Simulation summary

Task: estimate the DFT (r2SCAN) result for a Ga atom (bonded to 4 O; 3.12 Å from the defect) at an O vacancy (charge 0; the missing O was bonded to 3 Ga; nearest metals Ga at 1.4 Å, Ga at 1.6 Å, Ga at 2.3 Å, Ga at 3.1 Å and Ga at 3.6 Å) in glassy Ga2O3 (remark: not checked against measurements; a learned potential made the glass; with the core hole its sign may differ).
Answer: Ga 1s XPS binding energy shift (initial-state approximation) referenced to the mean of all Ga sites in the defect-free film 0.10 eV and initial-state ΔBE(Ga 1s) vs. the same atom without the defect 0.09 eV

Q: What does DFT (r2SCAN) give for a Ga atom (bonded to 5 O; 3.44 Å from the defect) at an O vacancy (charge 0; the missing O was bonded to 3 Ga; nearest metals Ga at 1.5 Å, Ga at 1.5 Å, Ga at 2.0 Å, Ga at 3.2 Å and Zn at 3.3 Å) in a-Ga-Zn-O (cation ratio Ga:Zn = 5:1) (remark: not checked against measurements; a learned potential made the glass; with the core hole its sign may differ)?
A: The Ga 1s XPS binding energy shift (initial-state approximation) referenced to the mean of all Ga sites in the defect-free film is -0.06 eV and the initial-state ΔBE(Ga 1s) vs. the same atom without the defect is 0.07 eV.

Task: estimate the DFT (r2SCAN) result for a Ga atom (neighbours O at 1.82, 1.83, 1.84 and 1.97 Å; nearest metal Ga at 3.07 Å; 2.31 Å from the defect) at interstitial H (charge +1; as a hydroxyl; nearest metals Ga at 2.3 Å, In at 2.6 Å, In at 2.6 Å, Ga at 2.7 Å and Ga at 2.7 Å) in a-In-Ga-O (cation ratio In:Ga = 1:2) (remark: not checked against measurements; a learned potential made the glass; without the cell's charged background, about 0.2 eV higher per unit of positive charge; with the core hole its sign may differ).
Answer: Ga 1s XPS binding energy shift (initial-state approximation) referenced to the mean of all Ga sites in the defect-free film 0.15 eV and initial-state ΔBE(Ga 1s) vs. the same atom without the defect 0.37 eV